First-principles data

## m-HfO2, complex of a Ta dopant on a Hf site and a La dopant on a Hf site, ground-state structure at each charge state q
r2SCAN results
remark: the supercell may bias an open shell's anisotropy; not checked against measurements
lowest principal value of the elastic dipole (positive if it expands the crystal) (charge -1, Fermi level at the valence band top): 11.4 eV
middle principal value of the elastic dipole (positive if it expands the crystal) (charge -1, Fermi level at the valence band top): 16.4 eV
highest principal value of the elastic dipole (positive if it expands the crystal) (charge -1, Fermi level at the valence band top): 21.6 eV

## diamond cubic Si (Fd-3m), Ga on Si's site next to Sn on Si's site, in its lowest form at each charge
DD-r2SCAN results
lowest principal value of the elastic dipole (positive if it expands the crystal) (charge +1, Fermi level at the valence band top): -1.2 eV
middle principal value of the elastic dipole (positive if it expands the crystal) (charge +1, Fermi level at the valence band top): 14.1 eV
highest principal value of the elastic dipole (positive if it expands the crystal) (charge +1, Fermi level at the valence band top): 14.1 eV